Compound	Symmetry	Case	Theory	Remark	Result
hexagonal wurtzite Al0.67Sc0.33N having Be on 6.25% of its cation sites and compensating vacancies on 2.08% of its N sites	-	stress-free, one quasi-random Al29Sc16Be3N47 cell	r2SCAN meta-GGA	the same calculation in r2SCAN+rVV10 missed its lab check	electromechanical coupling kt² 19.9 %
Ru(0001) (clean surface)	-	intact adsorbed NMe3, coverage 0.99 per nm²	r2SCAN on r2SCAN+rVV10 geometries	-	work function with the adsorbate 3.86 eV
hydroxylated α-quartz SiO2(0001) (9.7 geminal OH/nm²)	-	C atom (in C12H33HfN4; bonded to 3 H and N; 2.3 Å above the adsorbate-free surface's top heavy atom; one of 2 alike) of reacted Hf(NEtMe)4 (turned into C12H33HfN4 (with H from the slab, on O)), coverage 0.70 per nm²	HSE06 ΔSCF on r2SCAN+rVV10 geometries	its lab check passed, but had no case like this; other products may be lower	core-level C 1s binding energy (from the vacuum level of the adsorbate-free surface, calibrated to one measured line) 290.85 eV
zinc-blende-type GaN alloyed with Yb at a cation fraction of 25%	-	stress-free, one quasi-random Ga36Yb12N48 cell	DFT (PBEsol)	not checked against measurements	lattice constant a 4.655 Å
NH adsorbate layer on the Al-terminated (110) surface of γ-TiAl	-	1.37 nm² cell	optB88-vdW//rev-vdW-DF2	not checked against measurements	mean formation energy per adsorbate (0.7 per nm², against NH3(g) and H2(g)) -1.16 eV; mean formation energy per adsorbate (2.2 per nm², against NH3(g) and H2(g)) -1.17 eV; mean formation energy per adsorbate (4.4 per nm², against NH3(g) and H2(g)) -1.17 eV; mean formation energy per adsorbate (6.6 per nm², against NH3(g) and H2(g)) -1.12 eV; mean formation energy per adsorbate (8.8 per nm², against NH3(g) and H2(g)) -1.08 eV
gas-phase ligand exchange Ir(acac)(CO)2 + AlI3 → IrI(CO)2 + Al(acac)I2	-	acac: acetylacetonate	transition-state theory with Eckart tunneling on PW6B95-D3(BJ)//ωB97X-D3(BJ)	not checked against measurements; in ωB97M-V at 300 °C it's limited by collisions, so only an upper bound; one step's saddle wasn't found in DFT; overstated, as the saddle lies below the reactants	log10 of the rate constant in cm³ molecule⁻¹ s⁻¹ (100 °C, high-pressure limit) -9.8; log10 of the rate constant in cm³ molecule⁻¹ s⁻¹ (200 °C, high-pressure limit) -9.7; log10 of the rate constant in cm³ molecule⁻¹ s⁻¹ (300 °C, high-pressure limit) -9.7; log10 of the rate constant in cm³ molecule⁻¹ s⁻¹ (400 °C, high-pressure limit) -10.0
monoclinic IGZO	P2/m	substitutional Mn impurity at the Ga site (MnGa), Ga and Zn ordered in rows, charge +2, spin 1, about Cs symmetry, nucleus: O with 1 Mn at 1.67 Å and 2 Zn at 2.12 Å, 1.67 Å from the atom with the most spin	HSE06 hybrid DFT	-	isotropic ¹⁷O hyperfine coupling a -4.04 MHz; axial ¹⁷O hyperfine coupling b (A∥ = a + 2b) -13.2 MHz; quadrupole coupling eQVzz/h of ¹⁷O 7.33 MHz; field-gradient asymmetry η 0.58; net spin on the atom (in its Voronoi cell) -0.020 electrons; net p spin on the atom (in its PAW sphere) -0.033 electrons
Si-terminated C54-TiSi2(111) with an adlayer of NH2	-	1.36 nm² cell	rev-vdW-DF2	not checked against measurements; the surface itself rearranges	mean formation energy per adsorbate (2.9 per nm², against NH3(g) and H2(g)) -0.76 eV; mean formation energy per adsorbate (5.9 per nm², against NH3(g) and H2(g)) -0.73 eV; mean formation energy per adsorbate (10.3 per nm², against NH3(g) and H2(g)) -0.54 eV
gas-phase dissociative electron attachment e⁻ + n-C6H14 → CH3CH2CH2CH2CH2 + CH3⁻	-	parent molecule: hexane	r2SCAN-D4//ωB97X-D3(BJ)	not checked against measurements	thermochemical threshold energy at 0 K 3.53 eV
cubic germanium	Fd-3m	Ga solute atom at an Ge lattice site, coherent TB on (111),, charge 0, with its carrier, as in a heavily doped crystal	PBEsol on rescaled r2SCAN geometries (VASP)	not checked against measurements	segregation energy (on the site nearest the fault plane, negative if bound) 0.004 eV; segregation energy (on the lowest site near the fault, negative if bound) -0.003 eV
pristine β-Si3N4(10-10)	-	etch step HCl(g) → Cl (on 1 Si) + H (on 1 N) (HCl splitting its H-Cl bond, starting over Si and N), 1.32 nm² cell	RPBE//r2SCAN+rVV10	not checked against measurements; a barrierless path may exist	activation barrier (from the adsorbed state) 0.11 eV; transition-state energy (relative to the separated reactants) -0.17 eV
V_O with added N near the a-Al2O3/a-In3GaZn2O8 interface	-	0.6 Å into the amorphous In3GaZn2O8 from interface 2	TASK	one site in one model; shallow levels aren't counted; includes a wider rearrangement of the stack	stable charge with the Fermi level at the VBM of amorphous In3GaZn2O8 3 e; stable charge with the Fermi level at the CBM of amorphous In3GaZn2O8 -1 e
formation of 2 NH2* from N2H4* on Rh(111) at a precoverage of 4.0 NH nm⁻²	-	1.01 nm² cell	r2SCAN+rVV10//rev-vdW-DF2	the same calculation in rev-vdW-DF2 missed its lab check on clean surfaces' barriers; the slab's lower magnetic state isn't used	activation barrier from the adsorbed reactant 0.49 eV; reverse activation barrier from the separately adsorbed products 1.85 eV; energy of the transition state less that on the clean surface, both relative to the gas 0.36 eV
orthorhombic Ru2Si	Pnma	freestanding (001) thin film (t = 0.99 nm), 16 atomic layers, both faces Si-terminated and cut 0.24 Å above the next Ru layer	r2SCAN meta-GGA	not checked against measurements	excess energy over the bulk crystal (0 K, surplus atoms referred to diamond Si) 0.314 eV/atom; excess energy per nominal surface area (0 K, surplus atoms referred to diamond Si) 1.91 J/m²
product-side complex on the gas-phase pathway from SiCl(CH3)3 + Si(O)(OSiH3)3 to SiCl(CH2)(CH3)2 + Si(OH)(OSiH3)3	-	doublet; second reactant: a molecular model of a non-bridging oxygen, which is an Si-O radical; surface modeled: silica	PW6B95-D3(BJ)//ωB97X-D3(BJ)	not checked against measurements	enthalpy at 298 K relative to the separated reactants -107.1 kJ/mol
Ti-doped t-HfO2 (P42/nmc, 3.12% Ti on cation sites)	-	stress-free, one quasi-random Hf31TiO64 cell	r2SCAN meta-GGA	not checked against measurements	calculated band gap (counting any defect levels) 3.96 eV